Simulation summary

| Crystal | System | Theory | Remark | Result |
|---|---|---|---|---|
| F⁻-induced Sc–O bond scission in the Sc2O3 model cluster Sc(OH)2(H2O)-OSc(OH)2(H2O) in water | pathway with the entering group first bound to the metal, at 1 M etchant with 3 more explicit waters | ωB97M-V/C-PCM//B3LYP-D4 | this method missed its lab check; the metal has fewer neighbors than in many solids, so may react far more easily than its film; the metal may hold too few waters; ωB97M-V's barriers on metals are below measured ones; forms with a further bridge, which can be much lower, were left out | Gibbs free energy barrier at 25 °C (largest rise from the reactants or any preceding minimum) 31.9 kJ/mol; log10 of the Eyring rate constant per bond (s⁻¹) at 25 °C and 1 M etchant 7.2 |
| aqueous ZrF3-OZr(OH)3 + H2O2 reaction (Zr–O cleaved, etchant O–O bond preserved, ZrO2 cluster model) | pathway with the entering group first bound to the metal, at 1 M etchant with 3 more explicit waters | LC-ωPBE-D3(BJ)/SMD//B3LYP-D4 | this method missed its lab check; the metal has fewer neighbors than in many solids, so may react far more easily than its film; the metal may hold too few waters; ωB97M-V's barriers on metals are below measured ones; forms with a further bridge, which can be much lower, were left out | Gibbs free energy barrier at 25 °C (largest rise from the reactants or any preceding minimum) 53.5 kJ/mol; log10 of the Eyring rate constant per bond (s⁻¹) at 25 °C and 1 M etchant 3.4 |
| the aqueous cleavage of the Si-O bond of Si(OSiH3)(OH)F-OSiH3 (a cluster model of SiO2) by HF with H3PO4 | 3 further explicit waters, etchant at 1 mol/L, its parts already together, associative path | LC-ωPBE-D3(BJ)/SMD//B3LYP-D4 | this method missed its lab check | Gibbs free energy barrier at 25 °C (largest rise from the reactants or any preceding minimum) 40.1 kJ/mol; decadic logarithm of the Eyring–Polanyi rate per bond in s⁻¹ at 25 °C with the pre-formed etchant complex at 1 mol dm⁻³ 5.8 |
| the aqueous cleavage of the Si-N bond of SiF3-NHSi(NH2)3 (a cluster model of silicon nitride) by OH⁻ | 3 further explicit waters, etchant at 1 mol/L, associative path | PBE0-D3(BJ)/SMD//B3LYP-D4 | this method missed its lab check; ωB97M-V's Si-N barriers are far below those from measured etch rates | Gibbs free energy barrier at 25 °C (largest rise from the reactants or any preceding minimum) 53.1 kJ/mol; log10 of the Eyring rate constant per bond (s⁻¹) at 25 °C and 1 M etchant 3.5 |
| the aqueous cleavage of the Si-B bond of SiH2(OH)-BH3⁻ (a cluster model of boron-doped silicon) by F⁻ with NH4⁺ | 3 further explicit waters, etchant at 1 mol/L, its parts already together, direct path with no adduct | ωB97M-V/C-PCM//B3LYP-D4 | this method missed its lab check | Gibbs free energy barrier at 25 °C (largest rise from the reactants or any preceding minimum) 117.7 kJ/mol; decadic logarithm of the Eyring–Polanyi rate per bond in s⁻¹ at 25 °C with the pre-formed etchant complex at 1 mol dm⁻³ -7.8 |
| Si-O bond-cleavage reaction of Si(C(CH3)3)(OH)2-OSiH3 with H3PO4 in aqueous medium (cluster model of low-k film or silane monolayer) | plus 3 explicit H2O, etchant conc. 1 M, proceeding associatively on a path other than the lowest found | r2SCAN-D4/SMD//B3LYP-D4 | this method missed its lab check | Gibbs free energy barrier at 25 °C (largest rise from the reactants or any preceding minimum) 95.1 kJ/mol |
| Si-H bond of SiH2(SiH3)-H, a model cluster for silicon, oxidized by aqueous H2O2 in the presence of HCl | 3 extra explicit H2O, preassociated etchant at 1 mol/L, concerted oxidation | ωB97M-V/C-PCM//B3LYP-D4 | this method missed its lab check; probably too high, as this functional overestimates saddles with a long O-O bond | Gibbs free energy barrier at 25 °C (largest rise from the reactants or any preceding minimum) 143.4 kJ/mol; decadic logarithm of the Eyring–Polanyi rate per bond in s⁻¹ at 25 °C with the pre-formed etchant complex at 1 mol dm⁻³ -12.3 |
| the aqueous cleavage of the Si-Cl bond of Si(SiH3)3-Cl (a cluster model of silicon after a halogen's etch) by HF2⁻ | 3 further explicit waters, etchant at 1 mol/L, associative path | DLPNO-CCSD(T)/CBS//B3LYP-D4 plus ωB97M-V/SMD solvation | this method missed its lab check | Gibbs free energy barrier at 25 °C (largest rise from the reactants or any preceding minimum) 25.0 kJ/mol; log10 of the Eyring rate constant per bond (s⁻¹) at 25 °C and 1 M etchant 8.4 |
| HF2⁻/NH4⁺ attack on the Si–N bond of Si(OSiH3)2(NH2)–NHSiH3 (SiON cluster model) in water | reactants plus 3 explicit H2O, preformed etchant complex conc. 1 M, associative mechanism | LC-ωPBE-D3(BJ)/SMD//B3LYP-D4 | this method missed its lab check; probably overstates the barrier, as another protonated group would leave first; ωB97M-V's Si-N barriers are far below those from measured etch rates | Gibbs free energy barrier at 25 °C (largest rise from the reactants or any preceding minimum) 35.6 kJ/mol; decadic logarithm of the Eyring–Polanyi rate per bond in s⁻¹ at 25 °C with the pre-formed etchant complex at 1 mol dm⁻³ 6.6 |
| Si–C scission (cluster: Si(OH)3-CH3, model for: low-k SiCOH, etchant: aq. F⁻) | extra explicit waters: 2, etchant: 1 M, mechanism: associative | DLPNO-CCSD(T)/CBS//B3LYP-D4 plus ωB97M-V/SMD solvation | this method missed its lab check | Gibbs free energy barrier at 25 °C (largest rise from the reactants or any preceding minimum) 144.0 kJ/mol; log10 of the Eyring rate constant per bond (s⁻¹) at 25 °C and 1 M etchant -12.4 |
| the aqueous cleavage of the Si-H bond of SiH(NH2)2-H (a cluster model of hydrogen-rich nitride or polysilazane) by OH⁻ | 3 further explicit waters, etchant at 1 mol/L, an alternative to the lowest path found, associative path | r2SCAN-D4/SMD//B3LYP-D4 | this method missed its lab check | Gibbs free energy barrier at 25 °C (largest rise from the reactants or any preceding minimum) 48.6 kJ/mol |
| the aqueous cleavage of the Si-Si bond of SiH3-SiH3 (a cluster model of silicon) by HF2⁻ | 1 further explicit water, etchant at 1 mol/L, associative path | r2SCAN-D4/SMD//B3LYP-D4 | this method missed its lab check; with so few waters the barrier may be far off | Gibbs free energy barrier at 25 °C (largest rise from the reactants or any preceding minimum) 87.0 kJ/mol; log10 of the Eyring rate constant per bond (s⁻¹) at 25 °C and 1 M etchant -2.4 |
| Hf–O bond cleavage in Hf(OH)3-OHf(OH)3 (HfO2 cluster model) by HF2⁻ and NH4⁺ in aqueous solution | reactants plus 3 explicit H2O, preformed etchant complex conc. 1 M, incoming group attaches to the metal first | ωB97M-V/SMD//B3LYP-D4 | this method missed its lab check; the metal has fewer neighbors than in many solids, so may react far more easily than its film; the metal may hold too few waters; ωB97M-V's barriers on metals are below measured ones; forms with a further bridge, which can be much lower, were left out | Gibbs free energy barrier at 25 °C (largest rise from the reactants or any preceding minimum) 52.7 kJ/mol; decadic logarithm of the Eyring–Polanyi rate per bond in s⁻¹ at 25 °C with the pre-formed etchant complex at 1 mol dm⁻³ 3.6 |
| Si-H bond scission in Si(OH)3-H by OH⁻ with N(CH3)4⁺ in water | 3 additional explicit water molecules, 1 M preassociated etchant, alternative associative pathway, not the lowest path found | r2SCAN-D4/SMD//B3LYP-D4 | this method missed its lab check | Gibbs free energy barrier at 25 °C (largest rise from the reactants or any preceding minimum) 56.6 kJ/mol |
| aqueous-phase Si–O bond scission via O-attack of NH2OH on the SiO2 model cluster SiF3-OSiH3 | plus 3 explicit H2O, etchant conc. 1 M, proceeding associatively on a path other than the lowest found | DLPNO-CCSD(T)/CBS//B3LYP-D4 plus ωB97M-V/SMD solvation | this method missed its lab check | Gibbs free energy barrier at 25 °C (largest rise from the reactants or any preceding minimum) 58.7 kJ/mol |
| the aqueous cleavage of the Ti-O bond of Ti(OH)3-OTi(OH)3 (a cluster model of TiO2) by HF | no further explicit waters, etchant at 1 mol/L, a path on which the metal first binds the new group | ωB97M-V/C-PCM//B3LYP-D4 | this method missed its lab check; the metal has fewer neighbors than in many solids, so may react far more easily than its film; the metal may hold too few waters; ωB97M-V's barriers on metals are below measured ones; forms with a further bridge, which can be much lower, were left out | Gibbs free energy barrier at 25 °C (largest rise from the reactants or any preceding minimum) 85.8 kJ/mol; log10 of the Eyring rate constant per bond (s⁻¹) at 25 °C and 1 M etchant -2.2 |